DFT results

NbV5Mo2 (space group I4/mmm), Va(V)^{0} defect (next to 8 V), 32-atom cell, from the pure elements; DFT (r2SCAN); E_f: 3.06 eV
ordered Sc0.4Ga0.2Al0.4N (space group Imm2), Va(Ga)^{0} defect, 50-atom cell, from the pure elements; DFT (r2SCAN); E_f: 7.21 eV
SrAgCrSe3 (space group P2_1/m), Se(Ag)^{0} defect, 24-atom cell, from the pure elements; MACE-MPA-0 (machine-learned potential); E_f: 1.13 eV
A15 Mo3Si (space group Pm-3n), Hf(Mo) defect, 16.7% Hf; OFR2; DOS within ~0.4 eV of E_F: 0.460 states/eV per atom
YWN3 (space group Pmc21), (010) surface, 11.8 Å film; TASK; electron affinity χ: 2.74 eV
Mg2Ga (space group R32), Va(Mg)^{0} defect (next to 6 Ga and 6 Mg), 24-atom cell; DFT-PBEsol; DOS within ~0.4 eV of E_F: 0.408 states/eV per atom
ZrNiCuAl (11-20) (space group P-6m2), 8.3 Å film; hybrid DFT (HSE06); DOS within ~0.2 eV of E_F: 0.599 states/eV per atom
InSnI3 (space group Cmcm), Se substituting for I (site 2 of 2), 1 in 18; DFT-PBEsol; substitutional energy: 0.98 eV
Y2Fe2CSi2 (space group C2/m), Va(Y)^{0} defect, 28-atom cell, from the pure elements; PET-OMat-S (machine-learned potential); E_f: 3.94 eV
Rb2P3 (space group Fmmm), neutral Rb vacancy (10-fold site), 30-atom cell; DFT (LDA) (remark: doubtful); net spin magnetisation per cell: 0.000 Bohr magnetons; maximum site-projected spin moment: 0.000 Bohr magnetons
SmRh2B2C (100) (space group I4/mmm), 3.8 Å film; DFT-PBEsol; γ_surf: 1.99 J m-2
La5IrGa2 (010) (space group Pbam), 18.1 Å film; SOGGA; DOS within ~0.2 eV of E_F: 1.131 states/eV per atom